| Crystal | System | Theory | Remark | Result |
|---|---|---|---|---|
| the gas-phase dissociative ionization e⁻ + GaH2(NHtBu) → GaH2⁺ + NHtBu + 2 e⁻ | - | PBE0-D3(BJ)//ωB97X-D3(BJ) | not checked against measurements | minimum energy thermochemically required for the reaction at 0 K 10.63 eV |
| amorphous Ga2O3 | O atom (bonded to 3 Ga at 1.82 to 1.98 Å) (the lower in coupling of 2 such), defect-free, quenched sample 4 | HSE06 on r2SCAN geometries | such values missed their lab check; a learned potential made the glass | ¹⁷O quadrupole coupling C_Q (eQV_zz/h) -5.97 MHz |
| heavily doped Si (Fd-3m) with In substituting for 0.463% of the host atoms (2.3×10²⁰ cm⁻³) | periodic dopants in the neutral charge state, lattice vectors of the r2SCAN-relaxed undoped host | r²SCAN | - | average linear lattice strain if the cell were allowed to relax 0.088 %; (Δa/a)/N_dopant 3.85 Å^3 |
| cleavage of the Ga–O bond by H3PO4 in water for the Ga(OH)F(H2O)-OGa(OH)2(H2O) cluster model of Ga2O3 | microsolvated by 3 extra waters, 1 mol/L etchant, metal binds the entering ligand first | ωB97M-V/SMD//B3LYP-D4 | this method missed its lab check; the metal has fewer neighbors than in many solids, so may react far more easily than its film; the metal may hold too few waters; ωB97M-V's barriers on metals are below measured ones; forms with a further bridge, which can be much lower, were left out | contribution of the gas-phase electronic energy to Δ‡G at T = 25 °C 90.6 kJ mol⁻¹; solvation part of ΔG_act (continuum model, T = 25 °C) -34.7 kJ mol⁻¹; ΔZPE‡ at 25 °C -6.6 kJ mol⁻¹; thermal enthalpy contribution to ΔG‡ at 25 °C -2.0 kJ mol⁻¹; entropy correction (-TΔS) to the Gibbs activation energy at 25 °C 3.4 kJ mol⁻¹ |